Computed values

clean GaN(10-10) surface, C atom (in C5H7O2; bonded to 3 H and C; one of 2 alike) of reacted acetylacetone (enol) (split into C5H7O2 (on Ga) and H (on N)), 1.01 nm⁻² coverage by r2SCAN+rVV10 (remark: other products may be lower) → bond length d(C-H) 1.09 Å, C–C bond length 1.50 Å, Δz above the uppermost heavy atom of the adsorbate-free surface 3.1 Å
pristine iridium (111) substrate, C atom (bonded to 3 H and Al) of intact adsorbed AlMe2Cl, 0.98 nm⁻² coverage by r2SCAN+rVV10 (remark: partly dissociated, with a bond stretched by over 18%) → bond length d(C-H) 1.09 Å, bond length d(C-Al) 1.94 Å, Δz above the uppermost heavy atom of the adsorbate-free surface 3.7 Å
Ru(0001), with a quarter layer of O in hcp hollows (2×2), C atom (bonded to H and 2 C; one of 3 alike) of intact adsorbed pyridine, coverage 0.99 per nm² by r2SCAN+rVV10 → bond length d(C-H) 1.08 Å, minimum C–C bond length 1.38 Å, upper end of the C–C bond-length range 1.39 Å, Δz above the uppermost heavy atom of the adsorbate-free surface 3.1 Å
dimerized Si(100) (2×1) with a monolayer of H, one on each dimer atom, C atom (in C2H5; bonded to 2 H and C, and to Si of the surface) of reacted C2H4 (turned into C2H5 (with H from the slab, on Si)), 0.85 nm⁻² coverage by r2SCAN+rVV10 (remark: other products may be lower) → bond length d(C-H) 1.10 Å, C–C bond length 1.52 Å, carbon–silicon bond distance to the surface 1.89 Å, Δz above the uppermost heavy atom of the adsorbate-free surface 1.8 Å